| Compound | System | Theory | Remark | Decadic logarithm of the uptake rate ratio r(Cu(111))/r(SiO2) at 250 °C | Decadic logarithm of the uptake rate ratio r(Cu(111))/r(SiO2) at 400 °C | Decadic logarithm of the uptake rate ratio r(Cu(111))/r(SiO2) at 550 °C |
|---|---|---|---|---|---|---|
| bare Cu(111) as against amorphous SiO2 with 4.1 × 10¹⁴ OH/cm² | initial uptake of MoCl5 after the inhibitor trimethoxy(propyl)silane (100 Pa; a layer with a one-molecule gap in each cell wherever it stays), p_precursor = 10 Pa | transition-state theory on optB88-vdW//r2SCAN+rVV10 (no better than guessing on published processes) | r2SCAN+rVV10 missed its lab check on sticking probabilities; first steps on ideal surfaces, not a film's selectivity; one patch of a glass that a learned potential made; the slab has a lower form; this approach missed its lab check on selectivity; uptake on Cu(111) may be too high; uptake on SiO2 may be too low | 2.3 | 2.9 | 0.3 |